Calculated properties

amorphous gallium zinc oxide with an atomic Ga:Zn ratio of 1:5, Ga atom (neighbours O at 1.83, 1.84, 1.89 and 1.90 Å; nearest metal Zn at 2.78 Å; 2.92 Å from the defect) at an O vacancy (charge +2; the missing O was bonded to 1 Ga and 2 Zn; nearest metals Zn at 1.8 Å, Zn at 1.8 Å, Ga at 2.9 Å, Zn at 3.1 Å and Zn at 3.5 Å)
functional: DFT-r2SCAN
remark: such values missed their lab check; a learned potential made the glass
NQCC C_Q for Ga-71: 23.7 MHz
electric-field-gradient (EFG) asymmetry η: 0.64

α-cristobalite SiO2(101) with 4.9 single silanols per nm², band of the O-H stretch of weakly hydrogen-bonded OH bonded to Si (the lower in wavenumber of 2 such; one mode per cell) at the reacting site before the step O-H* + Si(nPr)Cl3 → O-Si(nPr)Cl2* + HCl, 1.6 nm² cell
functional: rev-vdW-DF2
remark: not checked against measurements
IR intensity per cell with the field normal to the surface: 17 km/mol

HfO2 [Pca21], C on O's site next to Mg on Hf's site, charge +1, spin 1/2, on the O site with 3 Hf at a mean 2.10 Å, about C1 symmetry, nucleus: O with 1 C at 1.39 Å, 1 Mg at 2.13 Å and 2 Hf at 2.29 to 2.64 Å, 1.39 Å from the atom with the most spin
functional: DFT-HSE06
remark: the electron may be partly the host's own
¹⁷O hyperfine coupling (Axx + Ayy + Azz)/3: -18.9 MHz
¹⁷O anisotropic hfi parameter (A∥ − a)/2: -20.3 MHz
oxygen-17 quadrupole coupling constant (QCC): -7.51 MHz
EFG asymmetry (Vxx − Vyy)/Vzz: 0.26
spin-up minus spin-down electron count in the atom's Voronoi cell: 0.113 electrons
site-projected net spin of s character (PAW sphere): 0.003 electrons

amorphous indium zinc oxide with an atomic In:Zn ratio of 2:1, O atom (bonded to 3 In and 1 Zn; 2.86 Å from the defect) at an O vacancy holding one H (charge -1; as H on metal; the missing O was bonded to 3 In and 1 Zn; nearest metals In at 1.9 Å, In at 2.1 Å, In at 2.6 Å, Zn at 2.7 Å and In at 2.9 Å)
functional: DFT-r2SCAN
remark: such values missed their lab check; a learned potential made the glass; it may ionize in a larger cell; metals trap two of the electrons, and in HSE06 such forms are almost never as stable as charge +1
¹⁷O quadrupole coupling constant (C_Q): -1.21 MHz
electric-field-gradient (EFG) asymmetry η: 0.46

Ge monovacancy in the vicinity of the Si₀.₅Ge₀.₅(001)/SiO₂ interface with Si₀.₅Ge₀.₅ epitaxially strained to Si, in the Si₀.₅Ge₀.₅, 6.2 Å away from interface 2, site bonded to 2 germanium and 2 silicon atoms
functional: DFT-HSE06
remark: one site in one model
net spin polarization N↑ − N↓ in charge state 0: 0.00 μ_B
minimum Si-Ge distance across the vacancy (q = 0): 2.82 Å

gaseous VI2, name: vanadium diiodide
functional: G0W0@ωB97X-D3(BJ)//ωB97X-D3(BJ)
remark: not checked against measurements
ionization energy of occupied level 1, counted from the highest, degenerate levels grouped: 9.7 eV
ionization energy of occupied level 2, counted from the highest, degenerate levels grouped: 9.8 eV
ionization energy of occupied level 3, counted from the highest, degenerate levels grouped: 10.1 eV
ionization energy of occupied level 4, counted from the highest, degenerate levels grouped: 10.2 eV
ionization energy of occupied level 5, counted from the highest, degenerate levels grouped: 10.6 eV
ionization energy of occupied level 6, counted from the highest, degenerate levels grouped: 10.8 eV

reaction Ru(CH3)Cp(CO)2* → Ru(CH3)(CO)2* + (Cp)* on Ru(0001) precovered with 1.9 (Cp) per nm², cell cross-section 1.59 nm^2
functional: rev-vdW-DF2
remark: this method missed its lab check on clean surfaces' barriers; only an estimate, as no saddle converged
transition-state energy relative to the adsorbed reactant: 0.58 eV
apparent activation energy relative to the gas-phase reactant: -2.28 eV

oxygen-vacancy–hydrogen complex near the amorphous HfO₂/amorphous SiO₂ interface (model no. 2), 0.3 Å from interface 1 on the amorphous HfO₂ side
functional: DFT-r2SCAN
remark: one site in one model; a lower structure may be missing; not checked against measurements
H binding energy with EF at midgap of a-HfO₂ (free-atom reference, positive = bound): 2.79 eV

amorphous In-Ga-Zn oxide (In:Ga:Zn = 2:1:2), O atom (bonded to 1 In, 1 Ga and 2 Zn; 3.93 Å from the defect) at interstitial H (charge +1; as a hydroxyl; nearest metals Zn at 2.5 Å, Ga at 2.5 Å, Zn at 2.5 Å, In at 2.7 Å and In at 2.7 Å)
functional: LAK on r²SCAN geometries
remark: such values missed their lab check; a learned potential made the glass; includes a lasting rearrangement of the glass
¹⁷O quadrupole coupling constant (C_Q): 2.91 MHz

vapor-phase conversion of SiF₄ and SiH₂Cl₂ into SiHF₃ and SiHCl₂F by exchange of ligands
functional: ωB97X-D3(BJ)
reaction entropy ΔSr (298 K, 1 bar): 18.8 J/(mol K)
zero-point vibrational energy contribution to the heat of reaction: 0.5 kJ/mol

amorphous indium gallium oxide with an atomic In:Ga ratio of 2:1, O atom (bonded to 3 In and 1 Ga; 2.95 Å from the defect) at an O vacancy holding one H (charge +1; as H on metal; the missing O was bonded to 4 In; nearest metals In at 2.2 Å, In at 2.2 Å, In at 2.4 Å, In at 2.6 Å and In at 3.6 Å)
functional: DFT-r2SCAN
remark: such values missed their lab check; a learned potential made the glass
¹⁷O quadrupole coupling constant (C_Q): -1.33 MHz
electric-field-gradient (EFG) asymmetry η: 0.66

H-containing amorphous SiBCN (8 at.% H, simulated as Si₂₈B₂₄N₅₄C₈H₁₀), reaction B-N + CH3OH → B-OCH3 + H-N of one molecule with one B-N bond, at one 1.47 Å bond selected for low product energy, attacked B coordinated by 3 N, leaving N by 3 B, B–N–B angles of 96° and 118° to the breaking bond
functional: r²SCAN+rVV10
remark: this method missed its lab check on reaction energies; the glass is a bond-switching model; this glass's gap and easiest reactions may be those of defects; the molecule splits at another bond first; the attacked bond doesn't fully break
ΔE_rxn (vs. free molecule + empty glass, negative = favourable): -2.59 eV

the reaction Rh(CH2CHCH2)(CO)2* → Rh(CH2CHCH2)(CO)* + CO* on Rh(111) precovered with 7.9 CO per nm², 1.01 nm² cell
functional: harmonic transition-state theory on RPBE//rev-vdW-DF2
remark: may be too fast, as any rise to the separated fragments isn't counted; the reactant is unbound in this method, so this means little
base-10 logarithm of the forward reaction rate constant in s⁻¹ at 200 °C: 8.6
base-10 logarithm of the forward reaction rate constant in s⁻¹ at 300 °C: 9.3
base-10 logarithm of the forward reaction rate constant in s⁻¹ at 400 °C: 9.9

amorphous indium gallium oxide with an atomic In:Ga ratio of 3:1, O atom (bonded to 3 In and 1 Ga; 3.68 Å from the defect) at an O vacancy (charge +2; the missing O was bonded to 3 In and 1 Ga; nearest metals In at 2.1 Å, Ga at 2.4 Å, In at 2.5 Å, In at 2.7 Å and Ga at 3.3 Å)
functional: LAK on r²SCAN geometries
remark: such values missed their lab check; a learned potential made the glass
¹⁷O quadrupole coupling constant (C_Q): 2.00 MHz

one H sitting in an O vacancy of amorphous In-Al oxide having In:Al = 2:1, H bound to a pair of In atoms at distances of 1.76 and 1.98 Å, q = 0, no O closer to H than the one at 2.54 Å
functional: DFT-r2SCAN
remark: a learned potential made the glass
net atomic charge of H from Bader analysis: -0.37 e

aqueous conversion of [Ti(C3H2O4)2(OH)2]²⁻ (octahedral, singlet, ligand bound by 4 carboxyl O) to [TiO(C3H2O4)2]²⁻ (square pyramidal, singlet, ligand bound by 4 carboxyl O), balanced by liquid water; ligand, in any protonation state: malonate
functional: PBE0-D3(BJ)/SMD//B3LYP-D4 with no outer waters
remark: not checked against measurements
Gibbs energy change under standard-state conditions at 25 °C: -1.6 kJ/mol